[r2SCAN+U] MnIn2OsO8 (Cmmm): Mn-site μ_spin magnitude (incl. SOC) = 3.39 Bohr magnetons, Os-site μ_spin magnitude (incl. SOC) = 0.38 Bohr magnetons
[r²SCAN] CaNi2Pt (R-3m, rhombohedral): Ni-site μ_spin magnitude (incl. SOC) = 0.52 Bohr magnetons, Pt-site μ_spin magnitude (incl. SOC) = 0.13 Bohr magnetons, total spin moment M_spin with spin–orbit coupling (SOC) = 0.98 μB per formula unit
[r2SCAN+rVV10] PdSe3TlU (Cmcm, orthorhombic): U-site μ_spin magnitude (incl. SOC) = 1.50 Bohr magnetons
[r2SCAN+U] AmNpO3 (Pnma, orthorhombic): Np-site μ_spin magnitude (incl. SOC) = 2.69 Bohr magnetons, Am-site μ_spin magnitude (incl. SOC) = 5.78 Bohr magnetons, total spin moment M_spin with spin–orbit coupling (SOC) = 9.72 μB per formula unit
[r²SCAN] CrN3Th2 (Immm, orthorhombic): Cr-site μ_spin magnitude (incl. SOC) = 2.21 Bohr magnetons
[r²SCAN] Cr2Pt9Rh (P4/mmm, tetragonal): Cr-site μ_spin magnitude (incl. SOC) = 3.16 Bohr magnetons, Rh-site μ_spin magnitude (incl. SOC) = 0.89 Bohr magnetons
[r2SCAN+rVV10] LaNa3Se6U2 (C2/m, monoclinic): U-site μ_spin magnitude (incl. SOC) = 2.51 Bohr magnetons, total spin moment M_spin with spin–orbit coupling (SOC) = 5.78 μB per formula unit
[r²SCAN] GaHf2Mn2 (P4/mbm, tetragonal): Hf-site μ_spin magnitude (incl. SOC) = 0.25 Bohr magnetons, Mn-site μ_spin magnitude (incl. SOC) = 3.04 Bohr magnetons, total spin moment M_spin with spin–orbit coupling (SOC) = 5.19 μB per formula unit
[r²SCAN] Rb4CdPu3O12 (Im-3m): Pu-site μ_spin magnitude (incl. SOC) = 1.83 Bohr magnetons, total spin moment M_spin with spin–orbit coupling (SOC) = 5.65 μB per formula unit
[r²SCAN] CoPd6Pt (C2/m, monoclinic): Co-site μ_spin magnitude (incl. SOC) = 2.36 Bohr magnetons, Pd-site μ_spin magnitude (incl. SOC) = 0.28 Bohr magnetons, Pt-site μ_spin magnitude (incl. SOC) = 0.32 Bohr magnetons, total spin moment M_spin with spin–orbit coupling (SOC) = 4.18 μB per formula unit
[r²SCAN] IrPtTi2 (Cmmm, orthorhombic): Ti-site μ_spin magnitude (incl. SOC) = 0.41 Bohr magnetons
[r2SCAN+rVV10] F5HgRu (C2/c, monoclinic): Ru-site μ_spin magnitude (incl. SOC) = 0.64 Bohr magnetons
[r²SCAN] Au2Co2Y5 (P-1, triclinic): Co-site μ_spin magnitude (incl. SOC) = 1.28 Bohr magnetons
[r2SCAN+U+rVV10] Br6KPuV (P-31c, trigonal): Pu-site μ_spin magnitude (incl. SOC) = 4.65 Bohr magnetons, V-site μ_spin magnitude (incl. SOC) = 2.59 Bohr magnetons, total spin moment M_spin with spin–orbit coupling (SOC) = 7.86 μB per formula unit
[r²SCAN] CoHfRuSc (F-43m, cubic): Co-site μ_spin magnitude (incl. SOC) = 1.22 Bohr magnetons
[r²SCAN] MnPtRhTi (F-43m, cubic): Ti-site μ_spin magnitude (incl. SOC) = 0.24 Bohr magnetons, Mn-site μ_spin magnitude (incl. SOC) = 4.06 Bohr magnetons, Rh-site μ_spin magnitude (incl. SOC) = 0.61 Bohr magnetons, Pt-site μ_spin magnitude (incl. SOC) = 0.30 Bohr magnetons, total spin moment M_spin with spin–orbit coupling (SOC) = 5.34 μB per formula unit
[r2SCAN+rVV10] Te3Ti2 (R-3c, rhombohedral): Ti-site μ_spin magnitude (incl. SOC) = 0.96 Bohr magnetons, total spin moment M_spin with spin–orbit coupling (SOC) = 2.03 μB per formula unit
[r²SCAN] AuMn2Pd2 (C2/m, monoclinic): Mn-site μ_spin magnitude (incl. SOC) = 4.12 Bohr magnetons
[r2SCAN+rVV10] CH6O8P2Pu (P2_1/c, monoclinic): Pu-site μ_spin magnitude (incl. SOC) = 3.39 Bohr magnetons, total spin moment M_spin with spin–orbit coupling (SOC) = 3.84 μB per formula unit
[r2SCAN+rVV10] Cd2TcI8 (C2/m): Tc-site μ_spin magnitude (incl. SOC) = 2.30 Bohr magnetons
[r2SCAN+U] F5Fr3OV (I4mm, tetragonal): V-site μ_spin magnitude (incl. SOC) = 0.75 Bohr magnetons, total spin moment M_spin with spin–orbit coupling (SOC) = 1.00 μB per formula unit
[r2SCAN+rVV10] PaSe3Sn (P2_1/m, monoclinic): Pa-site μ_spin magnitude (incl. SOC) = 0.83 Bohr magnetons
[r²SCAN] Ti6SnSb (Pm-3): Ti-site μ_spin magnitude (incl. SOC) = 0.73 Bohr magnetons, total spin moment M_spin with spin–orbit coupling (SOC) = 6.26 μB per formula unit
[r2SCAN+rVV10] I6KPu (R-3, rhombohedral): Pu-site μ_spin magnitude (incl. SOC) = 3.84 Bohr magnetons
[r2SCAN+U+rVV10] CsUVCl6 (P312): U-site μ_spin magnitude (incl. SOC) = 2.52 Bohr magnetons, V-site μ_spin magnitude (incl. SOC) = 2.48 Bohr magnetons, total spin moment M_spin with spin–orbit coupling (SOC) = 0.13 μB per formula unit
[r²SCAN] IrNi8Pt2 (P-1, triclinic): Ni-site μ_spin magnitude (incl. SOC) = 0.86 Bohr magnetons, Ir-site μ_spin magnitude (incl. SOC) = 0.71 Bohr magnetons, Pt-site μ_spin magnitude (incl. SOC) = 0.39 Bohr magnetons, total spin moment M_spin with spin–orbit coupling (SOC) = 7.76 μB per formula unit
[r²SCAN] Ca2N4PaPu (P2/m, monoclinic): Pu-site μ_spin magnitude (incl. SOC) = 4.01 Bohr magnetons, total spin moment M_spin with spin–orbit coupling (SOC) = 4.81 μB per formula unit
[r²SCAN] AlBaMg2Pt (P4/mmm, tetragonal): Ba-site μ_spin magnitude (incl. SOC) = 0.18 Bohr magnetons, total spin moment M_spin with spin–orbit coupling (SOC) = 0.90 μB per formula unit
[r²SCAN] Al5Fe2Hf (I4/mmm, tetragonal): Fe-site μ_spin magnitude (incl. SOC) = 2.42 Bohr magnetons, total spin moment M_spin with spin–orbit coupling (SOC) = 4.37 μB per formula unit
[r²SCAN] Mo2O8PuRb (P-3m1, trigonal): Pu-site μ_spin magnitude (incl. SOC) = 4.16 Bohr magnetons, total spin moment M_spin with spin–orbit coupling (SOC) = 4.87 μB per formula unit
[r2SCAN+U+rVV10] ordered VI1.5Br1.5 (Pm, monoclinic): V-site μ_spin magnitude (incl. SOC) = 1.85 Bohr magnetons
[r2SCAN+U] Br6Rb2U (Fm-3m, cubic): U-site μ_spin magnitude (incl. SOC) = 1.84 Bohr magnetons, total spin moment M_spin with spin–orbit coupling (SOC) = 1.90 μB per formula unit